Calculated properties

Formula, System, Theory, Remark, Result
SiBrCl3 on Si-terminated tetragonal WSi2(112), -, detailed balance with unit sticking on r2SCAN+rVV10//rev-vdW-DF2, the same calculation in rev-vdW-DF2 missed its lab check on binding energies, log10 of the desorption rate constant in s⁻¹ (200 °C) 12.2; log10 of the desorption rate constant in s⁻¹ (300 °C) 12.9; log10 of the desorption rate constant in s⁻¹ (400 °C) 13.3
SiO2 on Si0.5Ge0.5(001) pseudomorphic to Si, O atom (bonded to 2 Si at 1.60 to 1.64 Å with an angle of 150°; 3.0 Å from the defect's centre; 4.2 Å into the amorphous SiO2 from the interface) at interstitial H (charge -1; 4.5 Å into the amorphous SiO2 from the interface) in a stack, HSE06 ΔSCF, atoms' shifts narrowly missed their lab check; one small model of the interface; the alloy is an ordered stand-in, core-level O 1s binding-energy shift (relative to the same atom without the defect) -0.87 eV
gaseous (tert-butylimido)tris(dimethylamido)tantalum (Ta(NtBu)(NMe2)3), "C atom (bonded to 3 H and N; one of 6 alike), isolated-molecule calculation", RPBE ΔSCF on r2SCAN+rVV10 geometries, "its lab check passed, but lacked some of these elements", "core-level C 1s binding energy (from the vacuum level, calibrated to one measured line) 290.71 eV; core-level C 1s binding-energy shift (relative to C bonded to 4 H in gaseous CH4) -0.13 eV"
"the aqueous conversion of [In(C2H8N2)(OH)(H2O)3]²⁺ (octahedral, singlet, ligand bound by 2 amine N) to [In(C2H8N2)(OH)(H2O)2]²⁺ (trigonal bipyramidal, singlet, ligand bound by 2 amine N)", "balanced by liquid water; ligand, in any protonation state: ethylenediamine", r2SCAN-D4/SMD//B3LYP-D4 with no outer waters, not checked against measurements, standard Gibbs energy change at 25 °C 24.1 kJ/mol
reaction MoF6(g) + 7 SiH2Cl2(g) → MoSi2(s) + 7/2 SiCl4(g) + 3/2 SiF4(g) + 7 H2(g), -, CCSD(T) with measured sublimation enthalpies and rev-vdW-DF2's formation energy of the solid, -, reaction enthalpy at 298 K -11.27 eV
GaN in the NaCl (B1) structure containing 12.5% zinc and 12.5% silicon on the metal sites, "cell and ions relaxed to zero stress, single Ga36Zn6Si6N48 SQS cell", HSE06 on r2SCAN+rVV10 geometries, not checked against measurements, highest filled level relative to the wurtzite phase's (aligned at the anions) 0.03 eV; lowest empty level relative to the wurtzite phase's (aligned at the anions) -0.87 eV
a-HfO2 with a surface OH coverage of 6.7 per nm², "reaction [C6H6N]* + HfCp2Cl2 → Cl* + [C6H6N]Hf(C5H5)2Cl (HfCp2Cl2 = dichlorobis(cyclopentadienyl)hafnium) at a full inhibitor layer of aniline (bound by aniline + OH* → C6H6N* + H2O; 4.2 per nm²), cell footprint 1.19 nm², gas pressure set to 10 Pa", transition-state theory on r2SCAN+rVV10, not checked against measurements; one patch of a glass that a learned potential made; with estimated vibrations, log10 of the rate constant of desorption of the gaseous product in s⁻¹ (250 °C) 7.8; log10 of the reaction probability per collision (250 °C) -19.5
non-crystalline Al2O3 layer over a non-crystalline InGaZn4O7 underlayer, Ga atom (bonded to 4 O at 1.83 to 1.95 Å; at the interface) in a stack, DFT-HSE06, one small model of the interface, intrinsic-atomic-orbital (IAO) charge of Ga (ground state) 1.13 e
the aqueous cleavage of the Si-Br bond of SiH(SiH3)2-Br (a cluster model of silicon after a halogen's etch) by OH⁻, "3 further explicit waters, etchant at 1 mol/L, direct path with no adduct", r2SCAN-D4/SMD//B3LYP-D4, "this method missed its lab check; the change with temperature is unreliable; rough, as its top isn't a saddle", "log10 of the Eyring rate per bond in s⁻¹ (80 °C, 1 mol/L of etchant) 6.2"
P + Ca system (two neutral atoms in free space), "collision: head-on, energy: CM frame, electronic state: lowest found", scalar-relativistic r2SCAN, not checked against measurements, distance of closest approach (at 1 eV) 1.854 Å; distance of closest approach (at 3 eV) 1.725 Å; distance of closest approach (at 10 eV) 1.487 Å; distance of closest approach (at 30 eV) 1.220 Å; distance of closest approach (at 100 eV) 0.951 Å; distance of closest approach (at 300 eV) 0.685 Å
O(2×2)/Ru(0001) surface with hcp-site O at 1/4 ML coverage, "Si atom (bonded to N and 3 C) of intact adsorbed SiMe3(NMe2), coverage = 0.99/nm2", r2SCAN+rVV10, -, bond length Si-N 1.79 Å; shortest bond length Si-C 1.86 Å; longest bond length Si-C 1.87 Å; height above the adsorbate-free surface's top heavy atom 2.6 Å
additional magnesium atom in the amorphous Si2N2O matrix, E_F = E_g/2 above the VBM, DD-PBE0 on r2SCAN geometries, not checked against measurements; a learned potential made the glass; no lower charge was tried; the guest binds to a flaw of the glass in some cells, most stable charge state 0.00 e